Ba2F7Zn (space group C2/c) by r²SCAN -> avg. Bader charge (Ba) 1.74 e, avg. Bader charge (Zn) 1.63 e, avg. Bader charge (F) -0.73 e
NbRuV2 (space group Fm-3m) by r²SCAN -> avg. Bader charge (Nb) 0.22 e, avg. Bader charge (V) 0.73 e, avg. Bader charge (Ru) -1.68 e
FrHO8P2Zn2 (space group Cmce) by r²SCAN -> avg. Bader charge (Fr) 0.94 e, avg. Bader charge (Zn) 1.41 e, avg. Bader charge (H) 0.66 e, avg. Bader charge (P) 3.87 e, avg. Bader charge (O) -1.52 e
LaCuAsO (space group P4/nmm) by r²SCAN -> avg. Bader charge (La) 2.00 e, avg. Bader charge (Cu) 0.18 e, avg. Bader charge (As) -0.84 e, avg. Bader charge (O) -1.35 e
AlGaS3 (space group Pnma) by r²SCAN -> avg. Bader charge (Ga) 1.32 e, avg. Bader charge (Al) 2.36 e, avg. Bader charge (S) -1.23 e
CrNi5Pt6 (space group Immm) by r²SCAN -> avg. Bader charge (Cr) 1.14 e, avg. Bader charge (Ni) 0.39 e, avg. Bader charge (Pt) -0.52 e
MnO6Sr2Ti (space group P4/mmm) by r2SCAN+U -> avg. Bader charge (Sr) 1.63 e, avg. Bader charge (Mn) 2.03 e, avg. Bader charge (Ti) 2.36 e, avg. Bader charge (O) -1.27 e
Ba2CaCr2F14 (space group P2/c) by r2SCAN+U -> avg. Bader charge (Ba) 1.76 e, avg. Bader charge (Ca) 1.70 e, avg. Bader charge (Cr) 2.32 e, avg. Bader charge (F) -0.70 e
Ag2NaS4U (space group I-4m2) by r²SCAN -> avg. Bader charge (Na) 0.85 e, avg. Bader charge (Ag) 0.51 e, avg. Bader charge (U) 2.16 e, avg. Bader charge (S) -1.01 e
Pd4Pt4Sn (space group I4/mmm) by r²SCAN -> avg. Bader charge (Pd) -0.04 e, avg. Bader charge (Pt) -0.23 e, avg. Bader charge (Sn) 1.10 e
CsMnNa2O4 (space group I-42m) by r2SCAN+U -> avg. Bader charge (Cs) 0.83 e, avg. Bader charge (Na) 0.89 e, avg. Bader charge (Mn) 1.96 e, avg. Bader charge (O) -1.14 e
Ba2FeSe3 (space group Pnma) by r2SCAN+rVV10 -> avg. Bader charge (Ba) 1.44 e, avg. Bader charge (Fe) 0.86 e, avg. Bader charge (Se) -1.24 e
ordered Sr1.25Ca0.75Si (space group Pm) by r²SCAN -> avg. Bader charge (Sr) 1.28 e, avg. Bader charge (Ca) 1.29 e, avg. Bader charge (Si) -2.58 e
In3S6Zr (space group P21/m) by r²SCAN -> avg. Bader charge (In) 1.23 e, avg. Bader charge (Zr) 2.17 e, avg. Bader charge (S) -0.97 e
orthorhombic O3PbSr by r²SCAN -> avg. Bader charge (Sr) 1.63 e, avg. Bader charge (Pb) 2.11 e, avg. Bader charge (O) -1.25 e
InIr4La8 (space group C2/m) by r²SCAN -> avg. Bader charge (La) 1.18 e, avg. Bader charge (Ir) -1.97 e, avg. Bader charge (In) -1.53 e